DFT results

crystal, functional, electron barrier from the first layer into the second [eV], hole barrier from the first layer into the second [eV], theoretical first layer's gap [eV], theoretical second layer's gap [eV]
GaP/GaAs interface (substrate: GaAs0.125P0.875(001)), HSE06 + SOC, -0.00199, -0.680, 2.15, 1.47
Cd0.3125Mg0.6875Te/Cd0.3125Mg0.6875S0.1875Te0.8125 on Cd0.3125Mg0.6875S0.1875Te0.8125(001), HSE06 + SOC, -0.246, 0.114, 2.36, 2.22